r²SCAN+rVV10 run on orthorhombic Ba2SeF2 (space group Fddd) finished: electron effective mass along the b axis = 0.61 m₀, conduction-band effective mass along a = 0.78 m₀, electron effective mass along c = 1.4 m₀
r²SCAN run on PbHf(AsO4)2 (space group C2/m) finished: electron effective mass along the b axis = 0.47 m₀, effective electron mass at 9° to the [10−1] direction = 0.74 m₀, effective electron mass at 15° to the [101] direction = 1.4 m₀
r²SCAN+rVV10 run on monoclinic C13H14BrNO (space group P21) finished: electron effective mass along c = 2.9 m₀, electron effective mass along the b axis = 8.0 m₀, conduction-band effective mass along the bc-plane normal = 22 m₀
r²SCAN run on K2(N3)Cl (space group P4/mbm) finished: electron effective mass in the ab plane = 0.69 m₀, electron effective mass along c = 2.0 m₀
r²SCAN+rVV10 run on rhombohedral La7Br12Cl (space group R-3) finished: electron effective mass in the ab plane = 5.8 m₀, electron effective mass along c = 0.63 m₀
r²SCAN+U run on orthorhombic ScMoO4 (space group Pbcn) finished: electron effective mass along c = 2.1 m₀, conduction-band effective mass along a = 2.3 m₀, electron effective mass along the b axis = 3.0 m₀
r²SCAN+rVV10 run on monoclinic InRhCl6 (space group C2) finished: effective electron mass at 6° to the [101] direction = 1.3 m₀, electron effective mass along the b axis = 4.9 m₀, effective electron mass at 5° to the [10−1] direction = 17 m₀
r²SCAN+rVV10 run on C12H12N6O2 (space group P21/c) finished: electron effective mass along a direction 8° from [100] = 1.5 m₀, effective mass of electrons at an angle of 8° to the normal of the ab plane = 4.5 m₀, electron effective mass along the b axis = 12 m₀
r²SCAN+rVV10 run on tetragonal Na2AmCl6 (space group P42/mnm) finished: electron effective mass in the ab plane = 50 m₀, electron effective mass along c = 30 m₀
r²SCAN+U run on rhombohedral SrFe2O(BO3)2 (space group R32) finished: electron effective mass in the ab plane = 40 m₀
r²SCAN+U+rVV10 run on monoclinic GdCrI6 (space group C2) finished: effective electron mass at 8° to the [101] direction = 1.0 m₀, electron effective mass along the b axis = 3.1 m₀, effective electron mass at 7° to the [10−1] direction = 12 m₀
r²SCAN+rVV10 run on triclinic C22H14F2 (space group P-1) finished: electron effective mass along a direction 3° from [100] = 1.9 m₀, electron effective mass at 5° from the normal to the ac plane = 10 m₀, electron effective mass perpendicular to the ab plane = 40 m₀
r²SCAN+rVV10 run on rhombohedral Ag2OsCl6 (space group R-3) finished: electron effective mass in the ab plane = 3.6 m₀, electron effective mass along c = 1.6 m₀
r²SCAN run on monoclinic CdScO(AsO4) (space group C2/c) finished: electron effective mass along the b axis = 0.36 m₀, conduction-band effective mass 9° off the bc-plane normal = 0.45 m₀, electron m* at 9° relative to the c axis = 0.51 m₀
r²SCAN+rVV10 run on rhombohedral RbICl2 (space group R-3m) finished: electron effective mass in the ab plane = 2.5 m₀, electron effective mass along c = 0.57 m₀
r²SCAN+rVV10 run on monoclinic CsRb2TlBr4 (space group P2/m) finished: electron effective mass along the b axis = 0.42 m₀, effective mass of electrons at an angle of 17° to the normal of the ab plane = 0.66 m₀, electron effective mass along a direction 17° from [100] = 1.6 m₀
r²SCAN run on monoclinic MgNpS3 (space group P21/m) finished: effective electron mass at 15° to the [10−1] direction = 5.5 m₀, electron effective mass along the b axis = 20 m₀, effective electron mass at 18° to the [101] direction = 25 m₀
r²SCAN run on orthorhombic Rb2PbGeO4 (space group Pmmn) finished: conduction-band effective mass along a = 0.92 m₀, electron effective mass along c = 1.0 m₀, electron effective mass along the b axis = 1.4 m₀
r²SCAN+U+rVV10 run on O3-NiO2 finished: electron effective mass in the ab plane = 0.84 m₀, electron effective mass along c = 1.3 m₀
r²SCAN+rVV10 run on monoclinic Cs3Al2As3 (space group P21/m) finished: effective mass of electrons at an angle of 3° to the normal of the ab plane = 0.41 m₀, electron effective mass along the b axis = 0.52 m₀, electron effective mass along a direction 3° from [100] = 0.72 m₀
r²SCAN run on trigonal HgRu2O6 (space group P-31m) finished: electron effective mass in the ab plane = 2.5 m₀, electron effective mass along c = 9.7 m₀
r²SCAN+rVV10 run on tetragonal Rb2Li2TiSe4 (space group P42/mcm) finished: electron effective mass in the ab plane = 2.0 m₀, electron effective mass along c = 3.2 m₀
r²SCAN+U run on rhombohedral Ca4NiO6 (space group R-3c) finished: electron effective mass in the ab plane = 2.5 m₀, electron effective mass along c = 3.1 m₀
r²SCAN+rVV10 run on monoclinic Cs4Sn2Te7 (space group C2/c) finished: electron effective mass along the b axis = 0.47 m₀, conduction-band effective mass along a = 1.6 m₀, electron effective mass perpendicular to the ab plane = 4.3 m₀
r²SCAN run on monoclinic Ba2DyAg5S6 (space group C2/m) finished: electron effective mass along the b axis = 0.33 m₀, effective electron mass at 14° to the [10−1] direction = 0.57 m₀, effective mass of electrons at an angle of 22° to the normal of the ab plane = 1.6 m₀
r²SCAN+rVV10 run on rhombohedral Y2Te3 (space group R-3) finished: electron effective mass in the ab plane = 0.64 m₀, electron effective mass along c = 2.8 m₀
r²SCAN+rVV10 run on rhombohedral InTe (space group R-3m) finished: electron effective mass in the ab plane = 0.29 m₀, electron effective mass along c = 0.22 m₀; vs expt.: InTe (tetragonal, I4/mcm): electron mass 0.09 m_e
r²SCAN+rVV10 run on triclinic C26H22O10 (space group P-1) finished: conduction-band effective mass along a = 3.0 m₀, electron effective mass at 12° from the b axis = 42 m₀
r²SCAN run on monoclinic Rb3ReBr2F6 (space group C2/m) finished: electron effective mass along c = 3.7 m₀
r²SCAN+rVV10 run on hexagonal W2MoS6 (space group P-6m2) finished: electron effective mass in the ab plane = 0.48 m₀, electron effective mass along c = 33 m₀
r²SCAN+rVV10 run on Ba3AlSb3 (space group Cmce) finished: electron effective mass along c = 0.46 m₀, conduction-band effective mass along a = 0.71 m₀, electron effective mass along the b axis = 0.75 m₀
r²SCAN+rVV10 run on monoclinic Rb3Ce2TmS6 (space group C2/m) finished: effective mass of electrons at an angle of 11° to the normal of the ab plane = 0.87 m₀, electron effective mass along the b axis = 0.95 m₀, electron effective mass along a direction 11° from [100] = 0.97 m₀